r2SCAN+rVV10 run on YCo3O6 (C2/m, #12), Cd_Co defect (site 1 of 2), 1 in 9 (remark: doubtful) finished: substitution energy = 4.63 eV
MS-B86bl run on NiAlGe (F-43m), Co substituting for Ni, 1 in 8 (remark: doubtful: it includes the strain energy of another functional's geometry) finished: substitution energy = 0.46 eV
DFT-PBEsol run on zinc-blende BeS (F-43m), Te substituting for Be, 1 in 27 finished: substitution energy = 6.21 eV
DFT (r2SCAN) run on SrCuBi (P-6m2), Te substituting for Bi, 1 in 8 finished: substitution energy = -0.85 eV
DFT (r2SCAN) run on Ta2CuAl5 (P4/mmm, #123), Zn_Cu defect, 1 in 4 finished: substitution energy = -0.70 eV
hybrid DFT (HSE06) run on NbW4CN4 (P3m1, #156), B_N defect (site 2 of 4), 1 in 16 finished: substitution energy = -2.02 eV
DFT (r2SCAN) run on Sr2Ir4InSb3 (C222, #21), Ga_Sb defect (4-fold site), 1 in 9 finished: substitution energy = 0.24 eV
PET-OMat-S (machine-learned potential) run on Mg3Rh2PdIn3 (P-62m, #189), Ag_Rh defect, 1 in 6 finished: substitution energy = 0.74 eV
DFT (r2SCAN) run on D022 titanium trialuminide (I4/mmm, No. 139), Al-site Bi (site 2 of 2), 1 in 27 finished: substitution energy = 1.47 eV
SevenNet-0 (machine-learned potential) run on Cu2HgSnS2Te2 (C2, #5), Mg_Cu defect, 1 in 8 finished: substitution energy = -1.62 eV
hybrid DFT (HSE06) run on W2C (tungsten hemicarbide) (P-31m, #162), Ti_W defect, 1 in 18 finished: substitution energy = -2.11 eV
SevenNet-l3i5 (machine-learned potential) run on AlNbCN (P3m1), Cl substituting for C, 1 in 9 finished: substitution energy = -0.29 eV
DFT (LDA) run on Ni4CuIn (F-43m, #216), Zn_Ni defect, 1 in 16 (remark: not the ground state; doubtful: it includes the strain energy of another functional's geometry) finished: substitution energy = -0.16 eV
DFT (r2SCAN) run on Na2InRhO4 (P2/m, #10), Ca_Na defect (site 1 of 2), 1 in 8 finished: substitution energy = -1.27 eV
DFT-PBEsol run on Y2Au2Pb (P42/mnm), Ag substituting for Pb, 1 in 8 finished: substitution energy = 0.59 eV
PET-OMat-S (machine-learned potential) run on NbMo7 (P4/mmm, #123), vanadium-on-Mo substitution (site 1 of 4), 1 in 28 finished: substitution energy = -0.29 eV
DFT (LDA) run on ZrO2 (P42/nmc), Zn substituting for Zr, 1 in 8 (remark: doubtful: it includes the strain energy of another functional's geometry) finished: substitution energy = 10.76 eV
vdW-DF2 run on Mg2InSbN4 (Pmn21, #31), As_Sb defect, 1 in 4 (remark: doubtful: it includes the strain energy of another functional's geometry) finished: substitution energy = -0.03 eV
optB88-vdW run on MgLaZn (P31m, #157), Li_Zn defect (next to 6 La and 3 Mg), 1 in 9 (remark: doubtful: it includes the strain energy of another functional's geometry) finished: substitution energy = 1.00 eV
WC run on IrAl6Si2 (P31m, #157), Pt_Ir defect, 1 in 6 (remark: doubtful: it includes the strain energy of another functional's geometry) finished: substitution energy = -0.02 eV
r2SCAN+rVV10 run on CrPO5 (Cc, #9), W_Cr defect, 1 in 4 (remark: doubtful: it includes the strain energy of another functional's geometry) finished: substitution energy = -2.25 eV
hybrid DFT (HSE06) run on In2Ga5P3Sb4 (P1, #1), Si_Ga defect (site 3 of 5), 1 in 15 (remark: doubtful) finished: substitution energy = 1.61 eV
hybrid DFT (HSE06) run on Si6C (R3m, #160), Ge_C defect (site 1 of 2), 1 in 8 (remark: doubtful: it includes the strain energy of another functional's geometry) finished: substitution energy = -1.98 eV
r2SCAN+SOC run on In2GaAsSb2 (I-4m2, #119), Pb_In defect, 1 in 10 (remark: doubtful: it includes the strain energy of another functional's geometry) finished: substitution energy = 1.10 eV
hybrid DFT (HSE06) run on PtCoO2 delafossite, Ga_Pt defect, 1 in 7 finished: substitution energy = -1.37 eV
hybrid DFT (HSE06) run on bcc elemental tantalum, Hf_Ta defect, 1 in 32 finished: substitution energy = 0.57 eV
r2SCAN+SOC run on Pd5AgSi (P4/mmm, #123), Pb_Ag defect, 1 in 4 (remark: doubtful: it includes the strain energy of another functional's geometry) finished: substitution energy = -0.96 eV
DFT-PBEsol run on Sc2Hf3NbN6 (C2/m, #12), P_N defect (site 1 of 2), 1 in 18 finished: substitution energy = 3.53 eV
hybrid DFT (HSE06) run on HgZnS2 (P-4m2), P substituting for S, 1 in 16 (remark: doubtful: it includes the strain energy of another functional's geometry) finished: substitution energy = 2.32 eV
hybrid DFT (HSE06) run on Y3Zr3TaN8 (R-3m, #166), Hf_Zr defect, 1 in 12 finished: substitution energy = -0.03 eV
DFT-PBEsol run on YPdAs (P31m, #157), Ge_As defect (next to 3 Pd and 6 Y), 1 in 9 (remark: doubtful) finished: substitution energy = 0.76 eV
DFT-PBEsol run on In4Ga3N7 (Cm, #8), As_N defect (site 6 of 7), 1 in 21 finished: substitution energy = 1.81 eV